Calculated properties

With r2SCAN meta-GGA, we obtain for Ba3Lu2O5Cl2(001) (I4/mmm, tetragonal) a specific surface energy of 0.16 J/m2.
Calculations on ScTe2(210) (Pa-3, cubic) with r2SCAN+rVV10 (remark: perhaps lowered by a distortion) yield a specific surface energy of 0.33 J/m2.